[PBE0-D3(BJ)] gas-phase reaction Co(dmamp)2 → Co(dmamp) + dmamp, dmamp: 1-dimethylamino-2-methyl-2-propoxo: d_reactant(Co-O), leaving ligand = 1.816 Å, d_reactant(Co-N), leaving ligand = 1.968 Å, total WMBO to the leaving ligand = 0.87, Bader fragment charge of the leaving ligand before dissociation = -0.53 e, electronic dissociation energy to unrelaxed fragments = 522 kJ mol⁻¹